Simulation summary

crystal, space group, system, method, remark, result
AuS2TaO7, Cmcm, -, rev-vdW-DF2, doubtful, hole mass (harmonic mean over directions) 7.108 m_e
SrPbSn2O6, P42/mcm, -, PBEsol, -, hole mass (harmonic mean over directions) 1.036 m_e; energy relative to the I-42m order 1.771 meV/atom
MgSnPAs, "I2₁2₁2₁, orthorhombic", -, LDA, -, hole mass (harmonic mean over directions) 0.188 m_e
ZnIn2SnO6, R3, -, TASK, -, hole mass (harmonic mean over directions) 2.080 m_e; median energy of the optical transitions 10.46 eV
tetragonal potassium niobate, -, -, WC, doubtful, hole mass (harmonic mean over directions) 1.500 m_e
Y₆ScGaN₈, "P2/m, monoclinic", under biaxial strain of -1.5% in the (001) plane, r2SCAN, -, "hole mass (harmonic mean over directions) 0.416 m_e; energy relative to the unstrained cell 8.048 meV/atom; mean in-plane stress, positive in tension -6.221 GPa"
C₃H₉ClGe, "P2₁/m, monoclinic", under 4 GPa pressure, optB88-vdW, -, hole mass (harmonic mean over directions) 1.432 m_e
hcp argon, -, -, rVV10, doubtful, hole mass (harmonic mean over directions) 2.491 m_e